{"formula": "ferrite (Fe)", "case": "(001) plane strained biaxially by +2%", "xc": "PBE", "density ρ [g/cm^3]": 7.978, "average nearest-neighbour interatomic distance [Å]": 2.473, "shortest center-to-vertex distance in the Fe coordination polyhedron [Å]": 2.473, "distance from iron to the furthest atom in its first coordination sphere [Å]": 2.473, "relative change in the (001) interplanar spacing [%]": -2.001, "expt.": "unstrained Fe (Im-3m): density 7897 kg/m³ (293 K, pure)"}